First-principles data

HSE06 at r2SCAN's lattice run on β-Si3N4 [P63/m], C on N's site next to interstitial O, charge +2, C1 symmetry finished: oxygen–carbon bond distance in the defect center = 1.370 Å
r2SCAN+rVV10 run on non-crystalline SiO₂ carrying 4.1 OH per nm² of surface, O atom (bonded to C and Hf, and to Si of the surface) of intact adsorbed Hf(OMe)4, adsorbed at an areal density of 0.69/nm² (remark: one small patch, and a learned potential made the glass; the surface is metastable, as it has a lower form) finished: O-C bond distance = 1.43 Å, O-Hf bond distance = 2.10 Å, adsorbate–surface O–Si bond length = 1.88 Å, Δz above the uppermost heavy atom of the adsorbate-free surface = -0.1 Å
r2SCAN+rVV10 run on Ru(0001)-p(2×2)-O (θ = 1/4, hcp sites), O atom (bonded to C) of intact adsorbed CO, adsorbed at an areal density of 0.99/nm² finished: O-C bond distance = 1.15 Å, Δz above the uppermost heavy atom of the adsorbate-free surface = 1.9 Å
r2SCAN+rVV10 run on GaN(101̄0) (clean surface), O atom (in C2H5O; bonded to C, and to Ga of the surface) of reacted EtOH (split into C2H5O (on Ga) and H (on N)), adsorbed at an areal density of 1.01/nm² (remark: other products may be lower) finished: O-C bond distance = 1.41 Å, adsorbate–surface O–Ga bond length = 1.81 Å, Δz above the uppermost heavy atom of the adsorbate-free surface = 1.9 Å